First-principles data

| Formula | Space group | Theory | Formation energy per atom [eV/atom] |
|---|---|---|---|
| Ca$_{2}$IrSi | Amm2, No. 38 | OFR2 | -0.59 |